Simulation summary

Task: estimate the RPBE result for diffusion of the pair of substitutional Mn and a vacancy on Ti sites along the (131) twin boundary in C54 TiSi2 (with a the shortest axis and c the longest) (remark: not checked against measurements; a lower path may exist).
Answer: migration barrier E_m, [10-1] direction 3.68 eV, migration energy barrier for the in-plane direction perpendicular to [10-1] 4.21 eV, lowest activation energy for migration along the boundary minus that in the bulk -0.13 eV and migration barrier in the easiest direction minus the bulk's, plus the segregation energy -1.31 eV

Q: What does r²SCAN give for heavily zinc-doped GaSb (F-43m, 1.1×10²¹ dopant atoms/cm³ on 6.25% of the gallium sites) (periodic array of neutral dopants, at the undoped r2SCAN+rVV10 lattice) (remark: not checked against measurements)?
A: The SOC correction to E_V − E_F in a rigid-band model of the pristine host at equal hole density is 0.197 eV.

Q: What does optB86b-vdW give for an antiparallel bilayer of GaSe-type InS on SnSe2 sliding from AbC AccA to AbC BaaB stacking (sites lettered from the bottom, anions in capitals, strained to a common lattice) (remark: not checked against measurements; sensitive to the choice of valence shells)?
A: The interlayer binding energy (in AbC AccA stacking) is 19.30 meV/Å², the ΔE_slide out of AbC AccA stacking is 18.81 meV per unit cell, the ΔE_slide/A out of AbC AccA stacking is 1.466 meV Å⁻², the sliding barrier out of AbC BaaB stacking is 15.29 meV per unit cell and the maximum interlayer shear stress for sliding out of AbC AccA stacking is 306 MPa.

Q: What does LC-ωPBE-D3(BJ)/SMD//B3LYP-D4 give for H2SO5-mediated oxidation of the SiGe model compound Si(GeH3)3–H at the Si–H bond in water (3 further explicit waters, etchant at 1 mol/L, its parts already together, one-step oxidation) (remark: this method missed its lab check; B3LYP-D4 and ωB97M-V disagree, so the saddle may be misplaced)?
A: The ΔG‡(25 °C, largest rise from reactants or any earlier minimum) is 150.4 kJ mol⁻¹ and the log10(k_Eyring/s⁻¹) per bond at 25 °C with 1 mol/L pre-associated etchant is -13.5.

Q: What does HSE06 give for As on Si's site next to B on C's site in 4H-SiC (P63mc) (4H polytype, charge +1, spin 1/2, on the quasi-cubic site of C and the quasi-cubic site of Si, about C1 symmetry, nucleus: B with 3 Si at 1.93 to 2.00 Å and 1 As at 1.94 Å, part of the defect and with the most spin) (remark: probably depends on the cell's size)?
A: The nuclear quadrupole coupling constant of ¹¹B is -1.60 MHz, the asymmetry parameter η is 0.51, the ∫(ρ↑ − ρ↓) dV over the atom's Voronoi cell is 0.291 electrons, the s-orbital spin population in the atom's PAW sphere is 0.009 electrons and the p-projected spin magnetization within the atom's PAW sphere is 0.171 electrons.

Task: estimate the r²SCAN ΔSCF on r²SCAN+rVV10 geometries result for an N atom (in C2H7InNO; bonded to 2 C and In, and to Zn of the surface) of the adsorbed product of the step O-In(NMe2)2* + H2O → O-In(NMe2)(OH)* + HNMe2 (earlier: In(NMe2)3 monomer binds at O-H and loses NMe2 as HNMe2) on hydroxylated w-ZnO(0001) with a bridging OH coverage of 5.6 nm⁻² (coverage 0.92 per nm²) (remark: not checked against measurements; the slab has an unscreened polarization field; the product may have lower forms).
Answer: core-level N 1s binding-energy shift (relative to N bonded to 2 C and In in gaseous In(NMe2)3) -1.62 eV, initial-state part of the N 1s shift (relative to N bonded to 2 C and In in gaseous In(NMe2)3) -0.60 eV and final-state (screening) part of the N 1s shift (relative to N bonded to 2 C and In in gaseous In(NMe2)3) -1.02 eV

Q: What does PBEsol on HSE06 geometries give for the As–Mn complex (As_{N}–Mn_{Ga}) in gallium(III) nitride (charge +1, spin 3/2, about Cs symmetry, nucleus: Ga with 4 N at 1.94 to 1.98 Å, 3.29 Å from the atom with the most spin, mean of 2 alike)?
A: The ⁶⁹Ga quadrupole coupling constant is 8.64 MHz and the ∫(ρ↑ − ρ↓) dV over the atom's Voronoi cell is 0.013 electrons.

Task: estimate the r²SCAN+rVV10 result for a top Hf atom (originally bonded to 6 F) carrying 3 NMe2 (the surface has 3 F fewer) on amorphous HfF4 (1.39 nm² cell) (remark: a state may be metastable; one site of one small amorphous model).
Answer: atoms-in-molecules (AIM) Bader charge of Hf 2.55 e, total Bader charge of the ligands -1.49 e, outward shift of the Hf atom 0.23 Å, shortest Hf–surface bond length 2.20 Å and number of remaining Hf–surface bonds 3

Task: estimate the r²SCAN result for the Hf–O complex (Hf_{Y}–O_{i}) in cubic yttrium(III) oxide (Ia-3) (charge -1, C1 symmetry, local vibrational mode: the 2nd highest of 3) (remark: its lab check passed, but had no case like this; may lie within the host's longitudinal optical band).
Answer: ν_harm(¹⁸O) − ν_harm(¹⁶O) for isotopic substitution of the defect O -5.6 cm⁻¹ and Δω_harm (¹⁶O → ¹⁸O, one O at 2.49 Å from the defect O) -6.2 cm⁻¹

Q: What does r²SCAN give for an O atom (bonded to 1 Ga and 3 Zn; 3.50 Å from the defect) at an O vacancy (charge +2; the missing O was bonded to 2 Ga and 1 Zn; nearest metals Ga at 2.0 Å, Ga at 2.1 Å, Zn at 2.5 Å, Ga at 3.3 Å and Ga at 3.4 Å) in amorphous ternary oxide containing gallium and zinc in a mole ratio of 1 to 1 (remark: such values missed their lab check; a learned potential made the glass)?
A: The C_Q (e²qQ/h) of ¹⁷O is 1.35 MHz and the electric field gradient asymmetry parameter is 0.74.

Q: What does HSE06 on r²SCAN geometries give for lithium fluoride (Fm-3m) (in tension along [100], other stresses relaxed) (remark: the same calculation in r2SCAN missed its lab check; in r2SCAN an instability sets in before the peak)?
A: The estimated ideal tensile strength σ_ideal at the r2SCAN peak-stress strain is 5.84 GPa.

Task: estimate the rev-vdW-DF2 result for an ordered monolayer of the carboxylic acid C11H5F17O2 (R-COOH → RCOO* + ½ H2, R = 1H,1H,2H,2H-perfluorodecyl) on clean NiAl(110) (3.46 molecules per nm², 2 per cell).
Answer: number of gauche torsions along the tails, N_g 1 per cell, average number of bonds anchoring the adsorbate to the surface 2 per molecule and average adsorbate–substrate bond length d(O–Al) 1.90 Å

Task: estimate the HSE06 on r²SCAN geometries result for an In atom (bonded to 5 O; 3.64 Å from the defect) at an O vacancy (charge +2; the missing O was bonded to 2 In and 1 Ga; nearest metals Ga at 2.1 Å, In at 2.3 Å, In at 2.4 Å, In at 3.4 Å and In at 3.6 Å) in amorphous ternary oxide containing indium and gallium in a mole ratio of 2 to 1 (remark: such values missed their lab check, which had only other elements; a learned potential made the glass).
Answer: nuclear quadrupole interaction constant C_Q(¹¹⁵In) -285 MHz

Q: What does binary-encounter-Bethe (BEB) theory on G0W0 levels//ωB97X-D3(BJ) give for gaseous NbO2(OH) (name: hydroxodioxoniobium) (remark: not checked against measurements)?
A: The total electron-impact ionization cross section at the peak is 10.0 Å² and the electron energy at the ionization cross section maximum is 90 eV.

Task: estimate the r²SCAN on HSE06 geometries result for Ti-site Zn in rutile titania (charge -1, spin 1/2, about Cs symmetry, nucleus: O with 3 Ti at 1.93 to 2.00 Å, 2.72 Å from the atom with the most spin, mean of 2 alike) (remark: this charge is never the stable one).
Answer: oxygen-17 quadrupole coupling constant (QCC) 1.51 MHz and ∫(ρ↑ − ρ↓) dV over the atom's Voronoi cell 0.040 electrons

Task: estimate the r²SCAN+rVV10 result for an N atom (bonded to 2 C and Si, and to Mo of the surface) of intact adsorbed SiH3(NMe2) on bare Mo(110) (coverage 0.89 per nm²) (remark: at best metastable, as a reacted form is lower).
Answer: nitrogen–carbon bond length 1.47 Å, nitrogen–silicon bond length 1.84 Å, bond length between adsorbate N and surface Mo 2.30 Å and Δz above the uppermost heavy atom of the adsorbate-free surface 2.4 Å

Task: estimate the ωB97M-V without VV10//ωB97X-D3(BJ) result for gaseous Pd(OH)(hfac) (name: (hexafluoroacetylacetonato)(hydroxo)palladium).
Answer: permanent dipole moment (PDM) 1.01 D

Q: What does PBEsol on r²SCAN geometries give for an extra Be atom in FSG dielectric (SiOF) (7% F) (Fermi level at mid-gap) (remark: not checked against measurements; the glass is a bond-switching model; no lower charge was tried)?
A: The minimum-energy charge state q is 0.00 e.

Task: estimate the HSE06 ΔSCF on r²SCAN geometries result for an In atom (neighbours O at 2.08, 2.11, 2.17, 2.18, 2.26 and 2.28 Å; nearest metal In at 3.09 Å; 2.71 Å from the defect) at interstitial H (charge +1; as a hydroxyl; nearest metals In at 2.7 Å, In at 2.8 Å, Zn at 2.9 Å, Zn at 2.9 Å and Ga at 3.1 Å) in amorphous In-Ga-Zn oxide (In:Ga:Zn = 1:1:2) (remark: not checked against measurements; a learned potential made the glass; without the cell's charged background, about 0.2 eV higher per unit of positive charge).
Answer: In 3d binding energy relative to the average for indium in the defect-free film -0.28 eV

Task: estimate the HSE06 result for a B interstitial defect in sinoite (disilicon dinitride oxide) (in the lowest form on its migration path) (remark: a rival form or path lies close; not checked against measurements).
Answer: minimum eigenvalue of the elastic dipole tensor P(q = +3), electron chemical potential at the VBM (positive for a defect that expands the host) -19.7 eV, P_2 (principal elastic dipole components ordered P_1 ≤ P_2 ≤ P_3, positive = expansive), q = +3, E_F = E_VBM -1.9 eV and maximum principal elastic dipole, charge +3, E_F − E_VBM = 0 (positive for expansion) 1.9 eV

Task: estimate the r²SCAN result for the C–Sn complex (C_{O}–Sn_{Hf}) in monoclinic hafnium dioxide (on the O site with 3 Hf neighbours at a mean 2.08 Å, net spin 1 μB at charge +3 and 0 μB at charge +2) (remark: it has rearranged away from the named sites; one charge is never the lowest (negative U); such energies were too low in their lab check).
Answer: vertical emission energy for recombination of a conduction band electron with the defect in charge state +3 1.81 eV and vertical excitation energy from the defect level to the CBM, initial charge state +2 4.22 eV

Task: estimate the PBEsol on HSE06 geometries result for the Pt–Li complex (Pt_{Si}–Li_{i}) in elemental silicon (charge -1, spin 1, about Cs symmetry, nucleus: Pt with 4 Si at 2.32 to 2.35 Å and 1 Li at 2.45 Å, part of the defect and with the most spin) (remark: the ground state is unsure; sensitive to the k-mesh).
Answer: ∫(ρ↑ − ρ↓) dV over the atom's Voronoi cell 0.284 electrons

Q: What does HSE06 on r²SCAN geometries give for an O atom (bonded to 1 Ga and 3 Zn at 1.87 to 2.18 Å) (the lower in coupling of 2 such) in amorphous ternary oxide containing gallium and zinc in a mole ratio of 1 to 2 (defect-free, quenched sample 4) (remark: such values missed their lab check; a learned potential made the glass)?
A: The C_Q (e²qQ/h) of ¹⁷O is -2.57 MHz.

Task: estimate the HSE06 on r²SCAN geometries result for an O atom (bonded to 2 In and 2 Ga at 1.84 to 2.26 Å) in amorphous In-Ga-Zn-O (In:Ga:Zn = 3:2:1) (defect-free, quenched sample 3) (remark: such values missed their lab check; a learned potential made the glass).
Answer: C_Q (e²qQ/h) of ¹⁷O -2.16 MHz

Q: What does ωB97M-V//ωB97X-D3(BJ) give for the gas-phase dissociation Al(NMe2)3⁺ → Al(NMe2)2 + NMe2⁺ (rearranged) (remark: not checked against measurements)?
A: The reaction energy for dissociation at 0 K is 2.30 eV.

Q: What does HSE06 on r²SCAN geometries give for an O atom (bonded to 3 In at 2.04 to 2.22 Å) in amorphous In-Ga-Zn oxide (In:Ga:Zn = 4:1:1) (defect-free, quenched sample 7) (remark: such values missed their lab check; a learned potential made the glass)?
A: The C_Q (e²qQ/h) of ¹⁷O is 5.40 MHz.

Q: What does r²SCAN give for an In atom (neighbours O at 2.08, 2.12, 2.15 and 2.30 Å; H at 1.82 Å; nearest metal Ga at 3.18 Å; 1.82 Å from the defect) at an O vacancy holding two H (charge 0; as two H on metals; the missing O was bonded to 2 In and 2 Ga; nearest metals Ga at 2.2 Å, In at 2.3 Å, In at 2.4 Å, Ga at 2.5 Å and In at 3.4 Å) in amorphous In-Ga-Zn-O (In:Ga:Zn = 2:3:1) (remark: not checked against measurements; a learned potential made the glass; with the core hole its sign may differ)?
A: The In 1s binding energy shift in the initial-state approximation, relative to the In mean in the pristine film is 0.00 eV and the initial-state contribution to the In 1s binding energy shift, referenced to the same atom with no defect present is -0.11 eV.

Task: estimate the optB88-vdW//rev-vdW-DF2 result for the reaction 2 MoCl5(g) + 5/2 N2H4(g) → Mo2N(s) + 2 N2(g) + 10 HCl(g) (remark: this method missed its lab check, putting depositions too far uphill).
Answer: reaction energy (electronic) 0.08 eV, reaction Gibbs energy at 200 °C with all gaseous species at partial pressures of 1 bar -5.74 eV, reaction Gibbs energy at 300 °C with all gaseous species at partial pressures of 1 bar -6.71 eV and reaction Gibbs energy at 400 °C with all gaseous species at partial pressures of 1 bar -7.68 eV

Task: estimate the HSE06 result for an O vacancy near the interface of orthorhombic Hf0.5Zr0.5O2(100) on amorphous Al2O3 (0.0 Å into the amorphous Al2O3 from interface 1) (remark: one site in one model; this method missed its lab check).
Answer: ε(+1/0) − E_VBM (orthorhombic Hf0.5Zr0.5O2) 4.49 eV

Q: What does RPBE//rev-vdW-DF2 give for SiH4 adsorbed on Si-terminated tetragonal WSi2(112) precovered with 4.0 N(CH3)2 per nm² (1.24 nm² cell) (remark: the same calculation in rev-vdW-DF2 missed its lab check on clean surfaces)?
A: The adsorption energy ΔE_ads (exothermic negative) is 0.17 eV and the E_ads − E_ads(clean surface), positive if weaker is 0.07 eV.

Q: What does harmonic transition-state theory on rev-vdW-DF2 give for the reaction Rh(CH2CHCH2)(CO)2* + H* → Rh(CO)2* + CH3CHCH2* on Si-terminated MnP-type RhSi(011) (axes b < a < c) precovered with 12.6 H per nm² (1.58 nm² cell) (remark: this method missed its lab check on clean surfaces' barriers; the layer rearranges into a higher form than its reference, and a lower one may exist; the barrier may be too low, as DFT didn't follow the whole path; DFT didn't follow the whole path; may be too fast, as any rise to the separated fragments isn't counted)?
A: The log10 k_fwd (s⁻¹ per site, unit coverages) at 200 °C is 2.6, the log10 k_fwd (s⁻¹ per site, unit coverages) at 300 °C is 4.5 and the log10 k_fwd (s⁻¹ per site, unit coverages) at 400 °C is 5.9.

Q: What does r²SCAN give for an extra Au atom in amorphous Al2O3 (charge +1, mean over cells) (remark: a learned potential made the glass)?
A: The Bader charge of Au at the transition state of migration is 0.24 e, the total magnetization at the diffusion saddle point is 0.0 Bohr magnetons, the nearest-neighbor distance of Au at the transition state of migration is 2.05 Å and the E_strain of the glass (transition state of migration) is 2.75 eV.